DFT results

When Ga1 Ge1 Pd1 Rh1 U1 (space group P4/nmm) is calculated with r²SCAN, the largest local moment is 2.54 μ_B, the μ_0M is 0.00 T and the magnitude of the spin polarization at the Fermi level is 0.0 %.
When F8 H2 Mn5 (space group Pbcn) is calculated with r2SCAN+U, the volumetric mass density is 3.84 g/cm3 and the formation energy with respect to competing phases is 26 meV atom⁻¹.
We ran GW (G0W0 from r2SCAN) on PbFCl-type CaHCl and found that its computed E_g is 6.4 eV.
When Au7 K1 Rb2 (space group R3m) is calculated with r²SCAN, the volumetric mass density is 9.84 g/cm3, the formation energy with respect to competing phases is 58 meV atom⁻¹, the E_coh per atom is 2.89 eV atom⁻¹ and the density of states at the Fermi energy is 0.24 per eV per atom.
When Al1 Na1 S4 Si1 (space group I-4) is calculated with r²SCAN, the volumetric mass density is 2.08 g/cm3, the formation energy with respect to competing phases is 20 meV atom⁻¹ and the E_coh per atom is 4.16 eV atom⁻¹.
We ran r²SCAN on Ba3Lu2O5Cl2 (space group I4/mmm) and found that its E_form is -3.3 eV atom⁻¹.
We ran r²SCAN on Mn2 Np1 (space group Fd-3m) and found that its modulus of elasticity in shear is 42 GPa and its Young's modulus E is 103 GPa.
When Hg1 S1 (space group Pnma) is calculated with r2SCAN, of the electrons alone, the optical index n is 2.654 and the Δn is 0.551. Measurements on Hg1 S1 (cinnabar) find a refractive index of 2.905 (at 589 nm, birefringent crystal). Measurements on Hg1 S1 (cinnabar, P3121) find a size of the birefringence of 0.347 (at 589 nm, mean value, natural mineral).